Calculated properties

formula & symmetry & system & theory & remark & result \\
\hline
free pair of neutral niobium and iridium atoms & - & lowest electronic state found, relative to the separate atoms & scalar-relativistic Hartree-Fock & not checked against measurements & interaction energy (0.8 Å apart) 656.8 eV; interaction energy (0.9 Å apart) 390.1 eV; interaction energy (1 Å apart) 234.2 eV \\
clean (0001) facet of Ru & - & reaction Hthd → thd* + H* (by O-H scission; Hthd = 2,2,6,6-tetramethyl-3,5-heptanedione (enol)), 1.57 nm² cell & rev-vdW-DF2//r²SCAN+rVV10 & not checked against measurements & reaction energy (from the separated reactants to the adsorbed products, with the surface annealed) -2.44 eV \\
In-Zn-O in the amorphous phase (In:Zn at. ratio 2:1) & - & Zn atom (bonded to 4 O; 3.79 Å from the defect) at an O vacancy holding two H (charge 0; as two H on metals; the missing O was bonded to 4 In; nearest metals In at 2.1 Å, In at 2.2 Å, In at 2.7 Å, In at 3.0 Å and In at 3.5 Å) & HSE06 on r²SCAN geometries & such values missed their lab check; a learned potential made the glass; the structure isn't a minimum in HSE06 & quadrupole coupling C_Q of ⁶⁷Zn -11.7 MHz \\
a 4-layer stack of WSe2 in AbA BcB AbA BcB stacking & - & sites lettered from the bottom, anions in capitals & HSE06 on r²SCAN+rVV10 geometries & not checked against measurements & share of the conduction band minimum on layer 1 from the bottom 15 %; share of the conduction band minimum on layer 2 from the bottom 31 %; share of the conduction band minimum on layer 3 from the bottom 40 %; share of the conduction band minimum on layer 4 from the bottom 14 % \\
the gas-phase ion-pair formation e⁻ + Se(OH)(OMe) → Se(OH)⁻ + OCH3⁺ (rearranged) + e⁻ & - & - & ωB97M-V//ωB97X-D3(BJ) & not checked against measurements & thermochemical threshold energy at 0 K 7.82 eV \\
gas-phase reaction SnCl3(NiPr2) → SnCl3(NHiPr) + propene & - & - & PBE0-D3(BJ) & not checked against measurements & activation enthalpy at 298 K (one step) 254.2 kJ/mol; activation entropy at 298 K and 1 bar (one step) -4 J/(mol K) \\
the reaction OH* → H* + O* on Co/Si-terminated CoSi(100) & - & - & RPBE//rev-vdW-DF2 & not checked against measurements & reaction energy (each species adsorbed separately) 0.38 eV \\
amorphous HfO2 surface with a starting OH density of 6.7 nm⁻², of which 5.0 nm⁻² has been replaced by bromine & - & 1.20 nm² cell & rev-vdW-DF2//r²SCAN+rVV10 & a rebuilt layer, which a real surface needn't reach; one patch of a glass that a learned potential made & shift of the vacuum level from the unmodified surface (against the potential deep in the slab) 1.86 eV \\
4H-silicon carbide & - & substitutional boron on the silicon site (B_Si), 4H polytype, charge 0, spin 1/2, on the hexagonal site of Si, about Cs symmetry, nucleus: Si with 4 C at 1.86 to 1.89 Å, 1.86 Å from the atom with the most spin, mean of 2 alike & DD-PBE0 on HSE06 geometries & - & net spin on the atom (in its Voronoi cell) 0.007 electrons \\
free pair of neutral yttrium and tantalum atoms & - & lowest electronic state found, relative to the separate atoms & scalar-relativistic PBE0 & not checked against measurements & interaction energy (0.35 Å apart) 9606.8 eV; interaction energy (0.4 Å apart) 6588.2 eV; interaction energy (0.45 Å apart) 4639.6 eV; interaction energy (0.5 Å apart) 3292.7 eV; interaction energy (0.6 Å apart) 1719.9 eV; interaction energy (0.7 Å apart) 974.3 eV \\
gaseous P(OEt)2 & - & name: diethoxophosphorus & ωB97M-V//ωB97X-D3(BJ) & not checked against measurements & vertical ionization energy 7.24 eV; adiabatic ionization energy 6.13 eV; vertical electron affinity 0.24 eV; adiabatic electron affinity 0.60 eV; anion vertical detachment energy 0.88 eV \\
one Br atom on free-standing monolayer h-BN with a four-atom hole (one N and its three neighbours) whose 6 rim atoms are replaced by O & - & - & transition-state theory on r²SCAN+rVV10 & not checked against measurements; the atom probably desorbs more easily than it passes; rough, by a factor of ten or more; no tunnelling & log10 of the rate of crossing the barrier through the sheet in s⁻¹ (from where it lands, 25 °C) -17.7; log10 of the prefactor for crossing the barrier through the sheet in s⁻¹ (from where it lands, 25 °C) 11.2; log10 of the rate of crossing the barrier through the sheet in s⁻¹ (from where it lands, 400 °C) -1.6; log10 of the prefactor for crossing the barrier through the sheet in s⁻¹ (from where it lands, 400 °C) 11.2 \\
copper dialuminide & I4/mcm & Ti_Al-C_i pair, θ phase structure, 96-site supercell, 1.94 Å apart, sharing 1 host neighbour, C beside 3 Al & PBEsol on rescaled r²SCAN geometries & not checked against measurements; the interaction reaches far, so further shells and periodic images may matter; may not be converged with the k-mesh & binding energy (positive if they attract) 0.131 eV \\
Ge(001)-2×1, otherwise covered with H, at −3.0% in-plane strain & - & reaction Cl* + H* → HCl(g) (recombinative desorption; both atoms leave one Ge atom) with both atoms from the first of two neighbouring top atoms that aren't dimerised (GeH-Cl and GeH-H), 2.41 nm² cell & RPBE//r²SCAN+rVV10 & not checked against measurements & reaction energy (to the separated products) 0.74 eV; reaction energy (to the adsorbed products, before desorption) 0.77 eV; desorption energy of the gaseous product -0.03 eV \\
elementary step CH2CCHC(CH2)OH* → CH2CCHC(CH2)O* + H* on the Si-terminated (011) surface of PtSi (axes b < a < c) & - & - & harmonic transition-state theory on optB88-vdW//rev-vdW-DF2 & the same calculation in rev-vdW-DF2 missed its lab check on barriers; the barrier may be too low, as DFT didn't follow the whole path & log10 of the forward rate constant in s⁻¹ (200 °C) 6.7; log10 of the forward rate constant in s⁻¹ (300 °C) 7.5; log10 of the forward rate constant in s⁻¹ (400 °C) 8.0; log10 of the backward rate constant in s⁻¹ (300 °C, per site at unit coverages) 0.3; log10 of the reaction probability per collision from the gas (300 °C) 0.0 \\
gas-phase DEA reaction SnOI + e⁻ → SnI + O⁻ & - & - & CCSD(T)//ωB97X-D3(BJ) & not checked against measurements & thermochemical threshold energy at 0 K 1.93 eV \\